When one H adatom on a bare (010)-oriented NiSi surface (Pnma cell with its shortest axis along b) is calculated with transition-state theory on rev-vdW-DF2 with r2SCAN+rVV10's prefactor (remark: the same calculation in r2SCAN+rVV10 missed its lab check on barriers; probably depends on the cell's size; the thin slab distorts; the surface is metastable, as it has a lower form), the Γ_hop per path in the second easiest direction at 25 °C is 570 s⁻¹, the Γ_hop per path in the second easiest direction at 100 °C is 69000 s⁻¹, the Γ_hop per path in the second easiest direction at 250 °C is 1.7e+07 s⁻¹ and the Γ_hop per path in the second easiest direction at 400 °C is 3.6e+08 s⁻¹. When C trapped at a vacancy of N in TiAlN2 in I41/amd (C next to 3 Al and 3 Ti, including the vacancy's formation, C taken from diamond, removed N referred to the pure element) is calculated with r²SCAN (remark: not checked against measurements), the solution energy E_sol excluding zero-point energy is 2.10 eV. We ran DD-RSH-CAM on C_Al in Al3InP4 in No. 215 (atomically ordered alloy) and found that its dNN(C–P) at q = +1 is 1.98 angstrom, its magnitude of the C displacement from its lattice site for defect charge +1 is 0.02 angstrom, its dNN(C–P) at q = 0 is 1.87 angstrom, its magnitude of the C displacement from its lattice site for defect charge 0 is 0.56 angstrom, its dNN(C–P) at q = -1 is 1.83 angstrom and its magnitude of the C displacement from its lattice site for defect charge -1 is 0.87 angstrom. We ran HSE06 on r2SCAN geometries on an O atom (bonded to 2 In and 1 Ga; 3.39 Å from the defect) at an O vacancy (charge +2; the missing O was bonded to 1 In and 2 Ga; nearest metals In at 1.9 Å, Ga at 2.5 Å, Ga at 2.6 Å, Ga at 3.0 Å and Ga at 3.3 Å) in amorphous phase of In-Ga-Zn-O with 2:3:1 cation stoichiometry (remark: such values missed their lab check; a learned potential made the glass) and found that its nuclear quadrupole coupling constant C_Q of ¹⁷O is 5.89 MHz. When the reaction Ga* + 3 HCl(g) + 2 THF(g) → Ga vacancy holding 3 H + GaCl3(THF)2(g) at a top Ga atom (originally bonded to 3 O) on clean (010)-oriented β-Ga2O3 slab (1.37 nm² slab cell) is calculated with rev-vdW-DF2//r2SCAN+rVV10 (remark: not checked against measurements; the surface is metastable, as it has a lower form), the net reaction energy per atom removed is -5.25 eV. When a single W adatom at a close-packed step of Nb(110) is calculated with PBEsol (remark: the same calculation in r2SCAN+rVV10 missed its lab check on metal adatoms; one such structure, met by chance), the free-atom-referenced adsorption energy once the atom has entered or restructured the surface is -8.335 eV. When oxygen-vacancy–nitrogen complex near the interface of an amorphous SiO2 film on amorphous InGaZnO4 (distance from interface 1 into the amorphous SiO2: 5.6 Å) is calculated with HISS (remark: one site in one model; a lower state of another sort isn't counted; the passivant doesn't stay bonded at the defect; includes a wider rearrangement of the stack; an unsure charge correction; its depth differs with its charge; not checked against measurements), the E_bind of N (isolated-atom reference, positive = stable against loss of the atom), EF at the amorphous InGaZnO4 VBM is 3.18 eV. We ran r²SCAN on an O atom (bonded to 1 Ga and 3 Zn at 1.89 to 2.12 Å) in amorphous ternary oxide containing gallium and zinc in a mole ratio of 2 to 1 (melt-quench model no. 3, without defects) (remark: such values missed their lab check; a learned potential made the glass) and found that its nuclear quadrupole coupling constant C_Q of ¹⁷O is -1.54 MHz and its quadrupolar asymmetry parameter ηQ is 0.77. When the reaction Zr(N(CH3)2)2* + H* → Zr(N(CH3)2)* + HN(CH3)2* on Al-terminated D023-ZrAl3(110) is calculated with r2SCAN+rVV10//rev-vdW-DF2 (remark: this method puts whole depositions too far uphill), the reaction energy at infinite separation of the adsorbed species is 0.68 eV. When As on Ga's site next to interstitial H in zinc-blende GaAs in F-43m (charge -1, C3v symmetry) is calculated with r²SCAN, the length of the H–As bond at the defect center in a supercell of 64 lattice sites with single-k-point sampling is 1.570 angstrom and the total spin moment m_spin is 0 μB. When a Cl atom (bonded to 3 Ir of the surface) of the adsorbed product of the step WCl5 → WCl4* + Cl* on clean Ir(111) (θ = 0.98 nm⁻²) is calculated with PBEsol ΔSCF on r2SCAN+rVV10 geometries (remark: not checked against measurements; the product may have lower forms), the Cl 2p3/2 BE shift (after adding the work function of the surface without adsorbates, reference: Cl attached to H in HCl vapor) is -2.95 eV. When a Ga dangling bond (backed by three N) with added NH2 near the interface of Al2SiO5 on GaN(0001) (0.8 Å into the GaN from interface 1, the Ga face, (0001), of GaN against Al2SiO5) is calculated with HISS (remark: one site in one model; a metastable level in HSE06; a lower structure may be missing; the passivant also bonds to other atoms; its depth differs with its charge; the same calculation in HSE06 missed its lab check), the Fermi level position above the GaN VBM where the stable charge state changes between +2 and +1 is 1.53 eV and the Fermi level position above the GaN VBM where the stable charge state changes between +1 and 0 is 0.78 eV.